## Ag in the Σ = 5 (310) symmetric tilt boundary of fcc Cu, tilt axis [001], replacing Cu, 2.47 solute atoms per nm²
r2SCAN results
shortest Ag–Cu interatomic distance: 2.66 Å
QTAIM (Bader) atomic charge of the Ag solute: -0.02 e
dilation normal to the GB plane relative to the clean GB: 0.07 Å